Computed values

An ordered monolayer of the carboxylic acid C13H26O2 (R-COOH → RCOO* + ½ H2, R = dodecyl) on bare CoSi2(111), ending in a Si-Co-Si trilayer (3.28 molecules per nm², 2 per cell) was studied in r2SCAN+rVV10 on rev-vdW-DF2 geometries (remark: not checked against measurements), where its energy change per molecule on reaction of the gas with the uncoated surface (negative if energy is released) equals -2.10 eV and its work function of the bare surface equals 5.34 eV. Within PBEsol on HSE06 geometries, a Cl dopant on an O site (Cl(O)) in C-type O3Y2 (charge -1, spin 1, about C1 symmetry, nucleus: Y with 6 O at 2.23 to 2.36 Å, 5.45 Å from the atom with the most spin) is found to have a local spin population from Voronoi analysis of 0.115 electrons. Within BEEF-vdW on rev-vdW-DF2 geometries, an ordered monolayer of the thiol C12H23F3S (R-SH → RS* + ½ H2, R = 12,12,12-trifluorododecyl) on bare Ir(111) (4.49 molecules per nm², 2 per cell) (remark: this kind of calculation missed its lab check; such changes were mostly too negative) is found to have a ΔWF upon coating of -0.11 eV. A surface Zn atom (bonded to 3 O, and to N of the adsorbate; 0.1 Å above the adsorbate-free surface's top heavy atom; one of 2 alike) beside the adsorbed product of the step Zr(NMe2)4 → Zr(NMe2)3* + NMe2* on clean wz-ZnO(10-10) surface (coverage 0.75 per nm²) was studied in r2SCAN ΔSCF on r2SCAN+rVV10 geometries (remark: its lab check passed, but had no case like this; the product may have lower forms), where its Zn 2p3/2 CLS relative to the substrate component equals -0.03 eV, its Zn 2p3/2 initial-state shift vs. the substrate line equals 0.00 eV and its final-state term of ΔEB(Zn 2p3/2) relative to the substrate peak equals -0.03 eV. Within rev-vdW-DF2, the reaction Al(Cp)* → Al* + (Cp)* on Al/Cu-terminated η2-CuAl(001) (axes b < c < a) (remark: this method missed its lab check; only an estimate, as no saddle converged) is found to have an energy barrier for the surface reaction from the adsorbed initial state of 0.06 eV and a transition-state level on the energy profile, with the gas-phase reactant as zero of -1.24 eV. Within HSE06 on r2SCAN geometries, an O atom (bonded to 2 Ga and 1 Zn; 2.44 Å from the defect) at an O vacancy (charge +2; the missing O was bonded to 3 Ga; nearest metals Ga at 1.7 Å, Ga at 2.4 Å, Ga at 2.7 Å, Ga at 2.9 Å and Ga at 3.2 Å) in amorphous Ga-Zn oxide (Ga:Zn = 5:1) (remark: such values missed their lab check; a learned potential made the glass) is found to have a nuclear quadrupole coupling constant C_Q of ¹⁷O of 6.50 MHz. Within r2SCAN, a S dopant on a Si site (S(Si)) in 4H-CSi [#186] (4H polytype, charge -2, C1 symmetry) is found to have an average S–C bond length over 2 bonds to the defect S of 1.860 Å and a total spin moment m_spin of 0 μ_B. Within HSE06, a F dopant on an O site next to a La dopant on a Zr site (F(O)–La(Zr)) in HfO4Zr [#7] (polar orthorhombic phase, Hf and Zr in alternate (001) planes, charge +1, spin 1/2, on the O site with 2 Hf and 1 Zr at a mean 2.11 Å, about C1 symmetry, nucleus: Hf with 7 O at 2.02 to 2.27 Å, 4.02 Å from the atom with the most spin) (remark: a lower, rearranged state exists; the isotropic part lacks core polarization) is found to have an isotropic hyperfine coupling constant of ¹⁷⁷Hf of 14.8 MHz and a ¹⁷⁷Hf anisotropic hyperfine parameter b (A∥ = a + 2b) of 5.09 MHz. solid Pb2(hmds)2(OiPr)2 (molecular crystal, space group P-1, 1 formula unit per primitive cell) was studied in r2SCAN+rVV10//rev-vdW-DF2 (remark: the same calculation in rev-vdW-DF2 missed its lab check on differences between like compounds; melting and decomposition are ignored), where its log10 of the vapor pressure in Pa at 25 °C equals -7.5, its log10 of the vapor pressure in Pa at 150 °C equals 0.1, its log10 of the vapor pressure in Pa at 200 °C equals 2.0, its log10 of the vapor pressure in Pa at 250 °C equals 3.5 and its temperature at which the vapour pressure of the solid reaches 1 Torr equals 478 K. Ge on Al's site next to Ge on Al's site in wurtzite AlN [P63mc] (charge +1, spin 1/2, about Cs symmetry, nucleus: Ge with 4 N at 1.94 to 2.20 Å, part of the defect and with the most spin) was studied in HSE06 (remark: this charge is never the stable one; the isotropic part lacks core polarization), where its a_iso(⁷³Ge) equals -777 MHz and its uniaxial part (A∥ − A_iso)/2 of the Ge-73 hyperfine tensor equals -6.88 MHz. Within r2SCAN+rVV10//rev-vdW-DF2, TaI5 adsorbed on Al-terminated Al3Ta(110) precovered with 5.7 I per nm² (1.4 nm² cell) (remark: the same calculation in rev-vdW-DF2 missed its lab check on clean surfaces) is found to have an adsorption energy E_ads (negative = bound) of -0.75 eV. The etch step (*N)2SiF2 + H2O(g) → (*N)SiF2(OH) + *NH (H2O breaking the Si-N back bond; once the site has reacted with 1 HF) on β-Si3N4(10-10) with 4.5 NH2 and 4.5 NH per nm² (1.32 nm² cell) was studied in transition-state theory on HSE06-D3(BJ)//r2SCAN+rVV10 with a ωB97M-V cluster correction (remark: r2SCAN+rVV10 missed its lab check on barriers; a lower path may exist), where its log10 reaction rate (s⁻¹ per free site, from gas, 1 Torr, 250 °C) equals -12.1, its log10 reaction rate (s⁻¹ per free site, from gas, 1 Torr, 600 °C) equals -6.5, its base-10 logarithm of the first-order rate constant in s⁻¹ for reaction of the adsorbed reactant at 25 °C equals -22.9, its base-10 logarithm of the first-order rate constant in s⁻¹ for reaction of the adsorbed reactant at 250 °C equals -8.1 and its base-10 logarithm of the first-order rate constant in s⁻¹ for reaction of the adsorbed reactant at 600 °C equals -0.2. Bi on Se's site in monoclinic As2Se3 [P21/c] (on the 4e site with 2 As neighbours at a mean 2.45 Å) was studied in DD-RSH-CAM (remark: a charge may not be stable; a further charge may be stable; this method missed its lab check), where its max. stable charge state q equals 3 e. A Hf atom (bonded to 7 O at 1.97 to 2.82 Å and 1 Cl at 3.03 Å; bonded to the added Cl; 2.0 Å into the amorphous HfO2 from the interface) at a Ge dangling bond (backed by three Ge) with added Cl (charge 0; 0.2 Å into the amorphous HfO2 from the interface) in a stack of HfO2 on Ge(001) was studied in PBEsol ΔSCF on HSE06 geometries (remark: atoms' shifts narrowly missed their lab check; one small model of the interface; includes a wider rearrangement of the stack; the frozen core made Hf's shifts 21% too large in test molecules), where its Hf 4f core-level shift with respect to the mean binding energy in the interior of a-HfO2 without the defect equals 0.52 eV, its initial-state Hf 4f CLS vs. the mean line of the defect-free a-HfO2 interior equals 0.69 eV and its Hf 4f CLS, screening part (ref. mean line inside defect-free a-HfO2) equals -0.17 eV. interstitial H near the GeO2/Ge(001) interface (0.1 Å into the Ge from interface 2, bonded to 1 O at charge +1, bonded to 1 O at charge -1) was studied in HSE06 (remark: one site in one model; the H stays a proton, with its electrons on the stack's own atoms), where its net spin moment of the cell at charge 0 equals 1 μ_B, its d_min of the H atom (bond to O, q = 0) equals 0.961 Å, its partial charge of the hydrogen atom from intrinsic atomic orbitals, charge state 0 equals 0.40 e and its Hirshfeld spin on the main spin-bearing atom, Ge, q = 0 equals 0.43 μ_B. A Ga atom (bonded to 4 O at 1.81 to 1.88 Å) (the higher in coupling of 2 such) in amorphous Ga-Zn oxide (Ga:Zn = 1:1) (defect-free, quenched sample 5) was studied in r2SCAN with semicore states (remark: such values missed their lab check; a learned potential made the glass), where its C_Q(⁷¹Ga) equals 16.2 MHz. Within PBEsol, rs-ZnO with 4.17% Sn and 4.17% charge-compensating vacancies on the cation sites (stress-free, one quasi-random Zn44Sn2O48 cell) (remark: the same calculation in r2SCAN+rVV10 missed its lab check) is found to have a ΔE relative to wurtzite of 140.9 meV per formula unit. the reaction Al(CH3)2* + RuF5* → Al(CH3)2F* + RuF4* on Al/Ru-terminated RuAl(110) was studied in rev-vdW-DF2, where its TS Ru···F distance (bond cleavage) equals 2.18 Å, its Al-F bond length in the transition state (forming bond) equals 3.40 Å, its magnitude of the TS imaginary frequency with the slab atoms held fixed equals 105 1/cm, its net charge on the adsorbate at the saddle point (Bader partitioning) equals -1.36 e and its change in forward activation energy on including zero-point energy equals 0.01 eV. Within r2SCAN+rVV10 on rev-vdW-DF2 geometries, an ordered monolayer of the silanetriol C4H12O3Si (O-H* + R-Si(OH)3 → O-Si(OH)2R* + H2O, R = butyl) on hydroxylated m-HfO2(-111) surface, 2.3 terminal OH groups and 2.3 bridging OH groups per nm² (4.58 molecules per nm², 2 per cell) (remark: this kind of calculation missed its lab check; such changes were mostly too negative; the silanes aren't cross-linked) is found to have a change in work function after coating, taken as the vacuum-level step with band bending neglected of -0.98 eV. An O atom (bonded to 2 In and 1 Ga; 3.11 Å from the defect) at an O vacancy (charge +2; the missing O was bonded to 2 In and 2 Ga; nearest metals Ga at 2.1 Å, In at 2.3 Å, Ga at 2.4 Å, In at 2.7 Å and Ga at 3.3 Å) in amorphous In-Ga-Zn oxide (In:Ga:Zn = 2:3:1) was studied in r2SCAN (remark: not checked against measurements; a learned potential made the glass; without the cell's charged background, about 0.2 eV higher per unit of positive charge; with the core hole its sign may differ), where its O 1s BE shift (initial state only) vs. mean O BE of the defect-free film equals -0.31 eV and its defect-induced initial-state shift in the O 1s binding energy of the same atom equals 0.13 eV. Within PBEsol on r2SCAN geometries, an Ir dopant on a Ni site (Ir(Ni)) in NiSi2 [#225] (rich limits set by the pure elements or spontaneous vacancies, ignoring other compounds) (remark: not checked against measurements) is found to have a defect formation energy of dissolved Ir, Ni-rich chemical potentials, bulk Ir reference of -0.55 eV and a defect formation energy of dissolved Ir, Si-rich chemical potentials, bulk Ir reference of -1.90 eV. wurtzite ZnO with aluminum substituted on 12.5% of cation sites and a compensating cation-vacancy concentration of 6.25% of cation sites (stress-free, one quasi-random Zn39Al6O48 cell, lowest unconstrained path found for polarization reversal in 48 formula units) was studied in r2SCAN+rVV10, where its cell volume per cation at the saddle point equals 23.27 Å³, its c/a ratio at the transition state equals 1.605 and its calculated bandgap energy (at the transition state) equals 1.56 eV. Within r2SCAN with HSE06 band edges, interstitial Ag in MgAl2O4 spinel [Fd-3m] (remark: a lower state may be missing; less sure for a partly filled d or f shell; an unsure finite-size correction; the host's gap may be too narrow) is found to have a (+3/+2) charge transition level above the VBM of 1.07 eV and a (+3/+2) charge transition level below the CBM of 6.11 eV. Within r2SCAN+rVV10, the reaction Si-H + HBr → Si-Br + H2 of one molecule with one Si-H bond in Si-rich hydrogenated amorphous silicon nitride (a-SiN:H, 13 at.% H, Si52N56H16 supercell) (at one 1.48 Å bond picked as typical, with the attacked Si bonded to 1 H, 2 N and 1 Si, and the leaving H to 1 Si, at the transition state) (remark: the glass is a bond-switching model; the highest of 3 saddles; a higher saddle may lie on the way) is found to have a net Bader charge of the silicon atom under attack of 1.74 e, a q_Bader(leaving H) of 0.05 e, a net atomic charge of the molecule's Br from Bader analysis of -0.67 e and a net Bader charge on the transferring H of -0.12 e. Silicon atoms randomly occupying aluminum lattice sites in Al2Cu [#140] (6.2 per 100 lattice sites, or 9% of the Al sites) was studied in PBEsol, where its N(EF) equals 0.31 states/(eV atom). Within r2SCAN on r2SCAN+rVV10 geometries, 2H-MoTe2 (P63/mmc) with C on 2.08% of the Te sites (5.4×10²⁰ cm⁻³) (bulk layered crystal, periodic array of neutral dopants, at the undoped r2SCAN+rVV10 lattice, no spin-orbit coupling) (remark: not checked against measurements) is found to have an energy of the conduction valley at K relative to the band edge in the undoped host of 0.139 eV, a doping-induced change in the energy of the K electron valley above the conduction band edge of -0.038 eV, an undoped-host depth of the valence-band extremum at K below the valence-band edge of 0.071 eV and a Δ(E_VBM − E_K) of the valence valley at K on doping of -0.081 eV. a lone Co adatom on a single pseudomorphic Co layer supported on Ru(0001) was studied in transition-state theory on r2SCAN+rVV10 with PBEsol's prefactor (remark: not checked against measurements; the search for paths was incomplete; it's partly embedded in the top layer; the program warned about an electronic state; the added element's arrangement is assumed; the prefactor is assumed, and may be tenfold off), where its kex per path, adatom ↔ surface atom (T = 25 °C) equals 25 s⁻¹, its kex per path, adatom ↔ surface atom (T = 100 °C) equals 4600 s⁻¹, its kex per path, adatom ↔ surface atom (T = 250 °C) equals 1.7e+06 s⁻¹ and its kex per path, adatom ↔ surface atom (T = 400 °C) equals 4.7e+07 s⁻¹. Within HSE06 on r2SCAN geometries, an O atom (bonded to 1 Ga and 3 Zn; to 1 Ga and 2 Zn without the defect; 3.61 Å from the defect) at an O vacancy (charge +2; the missing O was bonded to 3 Zn; nearest metals Zn at 1.8 Å, Zn at 1.9 Å, Ga at 3.0 Å, Ga at 3.1 Å and Ga at 3.2 Å) in amorphous Ga-Zn oxide (Ga:Zn = 1:2) (remark: such values missed their lab check; a learned potential made the glass; includes a lasting rearrangement of the glass) is found to have a nuclear quadrupole coupling constant C_Q of ¹⁷O of 3.70 MHz. Within PBEsol on HSE06 geometries, a substitutional Te atom next to a substitutional Te atom (Te(Si)–Te(Si)) in Si (charge +1, spin 1/2, about C3v symmetry, nucleus: Si with 4 Si at 2.36 Å, 4.48 Å from the atom with the most spin, mean of 3 alike) (remark: probably depends on the cell's size) is found to have a local spin population from Voronoi analysis of 0.003 electrons. Within r2SCAN, an interstitial Fe impurity in hydrogenated silicon carbonitride dielectric (amorphous SiCN:H, [H] = 39 at.%) (charge 0, mean over cells' lowest sites) (remark: not checked against measurements; the glass is a bond-switching model) is found to have a solution energy with bulk iron as the reference state of 2.06 eV and a formation energy with μ_Fe set to the energy of an isolated Fe atom of -2.57 eV. Within PBEsol ΔSCF on HSE06 geometries, an O atom (bonded to 1 B at 1.36 Å and 1 Si at 1.62 Å with an angle of 130°; bonded to the added B; 5.2 Å into the amorphous SiO2 from the interface) at a Si dangling bond (backed by three O) with B in place of the Si (charge 0; 4.1 Å into the amorphous SiO2 from the interface) in a stack of SiO2/Si0.75Ge0.25(110) system with the in-plane lattice parameter fixed to that of Si (remark: atoms' shifts narrowly missed their lab check; one small model of the interface) is found to have an O 1s binding energy shift with respect to the same atom without the defect of 0.29 eV, an O 1s core-level shift in the initial-state approximation, with respect to the same atom in the absence of the defect of 0.17 eV and a final-state (screening) contribution to the O 1s binding energy shift relative to the same atom in the defect-free structure of 0.12 eV. gaseous Si(tBu)F3 (name: (tert-butyl)trifluorosilane) was studied in CCSD(T)//ωB97X-D3(BJ) (remark: not checked against measurements), where its vertical ionization energy equals 11.10 eV and its adiabatic ionization energy (AIE) equals 10.01 eV.